Formula	Symmetry	Case	Method	Remark	Result
low quartz (silicon dioxide)	-	Au_Si defect, charge -2, spin 1/2, about C1 symmetry, nucleus: O with 1 Si at 1.56 Å and 1 Au at 2.22 Å, 2.22 Å from the atom with the most spin	PBEsol on HSE06 geometries	the sign means little, as η is near 1	eQV_zz/h at the ¹⁷O nucleus -4.00 MHz
gaseous GaCl(NH3)	-	name: amminechlorogallium	CCSD(T)//ωB97X-D3(BJ)	not checked against measurements; the ion is at best metastable	vertical detachment energy of the anion (weakly bound fragments) 0.49 eV
LiRuGa2	Fm-3m	-	r2SCAN with spin–orbit coupling + Boltzmann transport	the same calculation in r2SCAN missed its lab check	resistivity due to electron-phonon scattering at 295 K 23.8 μΩ·cm; resistivity due to electron-phonon scattering at 373 K 30.3 μΩ·cm; resistivity due to electron-phonon scattering at 673 K 54.9 μΩ·cm
clean Mo(110) surface	-	reaction Ru(EtCp)2 → C14H17Ru* + H* (by C-H scission; Ru(EtCp)2 = bis(ethylcyclopentadienyl)ruthenium) at a full inhibitor layer of acetic acid (bound by AcOH → C2H3O* + O* + ½ H2; 3.9 per nm²), less one molecule per cell,, 1.54 nm² cell, gas at 10 Pa	transition-state theory on r2SCAN+rVV10	not checked against measurements; assumes that the H is carried off; with estimated vibrations	log10 of the net rate per site in s⁻¹ at 150 °C, ignoring competing reactions 3.6; log10 of the net rate per site in s⁻¹ at 250 °C, ignoring competing reactions 2.7; log10 of the net rate per site in s⁻¹ at 350 °C, ignoring competing reactions 2.1
bare NiSi(010), in the setting Pnma, whose b is the shortest axis	-	C atom (bonded to 2 H, C and S) of intact adsorbed EtSH, coverage 0.89 per nm²	r2SCAN on r2SCAN+rVV10 geometries	the thin slab distorts; the surface is metastable, as it has a lower form; at best metastable, as a reacted form is lower	ground-state q_Bader(C) -0.05 e; final-state Bader charge of C, including the core-hole charge -1.08 e; adsorbate Bader electron gain in the core-hole state (overstates charge transfer) 0.54
an adatom of O on free-standing monolayer 2H-MoTe2	-	-	rev-vdW-DF2	the same atoms are lower as another defect; not checked against measurements	binding energy of the free neutral atom to the sheet (positive if bound) 3.07 eV
ZnCl2 adsorbed on the clean Cu(111) surface	-	coverage 1.14 per nm², intact	vdW-DF2	at best metastable, as a reacted form is lower in r2SCAN+rVV10	shortest Zn_ads–Cu_surf bond distance 2.55 angstrom
wurtzite-type ZnO	-	stress-free, single domain	DFT (PBEsol)	-	e33 1.25 C/m²; e31 -0.65 C/m²; e15 -0.50 C/m²; effective thin-film piezoelectric coefficient e31,f -1.28 C/m²
TiO2 (anatase) (101) surface, clean before treatment, with O loss of 7.8 atoms/nm² compensated by 2 Cl per lost O	-	1.16 nm² cell	r2SCAN+rVV10	a rebuilt layer, which a real surface needn't reach	modification-induced vacuum level shift, measured against the potential deep inside the slab 1.42 eV
Cl-covered Si(001)-2×1, strained by −3.0% in its plane	-	reaction H2(g) + Cl* → H* + HCl(g) (exchange with a surface group; the two bonds swap partners) at a surface Si atom, 2.22 nm² cell	transition-state theory on r2SCAN+rVV10	not checked against measurements	log₁₀ of the rate of crossing the barrier from the gas, per free site, in s⁻¹, at p = 1 Torr and T = 400 °C -11.5; log₁₀ of the rate of crossing the barrier from the gas, per free site, in s⁻¹, at p = 1 Torr and T = 600 °C -7.9; log₁₀ of the rate of crossing the barrier from the gas, per free site, in s⁻¹, at p = 1 Torr and T = 800 °C -5.6; log₁₀ of the rate of crossing the barrier from the gas, per free site, in s⁻¹, at p = 1 Torr and T = 1000 °C -4.1
CaRh2P2	I4/mmm	r2SCAN structure	LAK	-	specific Sharvin conductance, (001) plane 0.508 ×10¹⁵ S/m²; specific Sharvin conductance, (100) plane 0.307 ×10¹⁵ S/m²; specific Sharvin conductance, (110) plane 0.305 ×10¹⁵ S/m²; specific Sharvin conductance, (101) plane 0.339 ×10¹⁵ S/m²; specific Sharvin conductance, (111) plane 0.325 ×10¹⁵ S/m²
Ru growth on Ru(0001) by thermal ALD, half-cycle A: Ru(CH2CHCHCH2)(CO)3, half-cycle B: (CH3)3CNH2	-	doses: 10 Pa for 2 s then 100 Pa for 10 s, with 5 s purges	a mean-field microkinetic model on r2SCAN+rVV10//rev-vdW-DF2 (worse than guessing on published processes)	this model missed its lab check; the precursor already loosens a ligand as it lands; the model has no sink for the precursor's carbon, so any that stays limits growth; no growth of Ru, with solid C favoured; that may be false, as this functional puts deposition too far uphill; not yet steady	net Ru gain per ALD cycle at a substrate temperature of 100 °C 0.00 atoms/nm²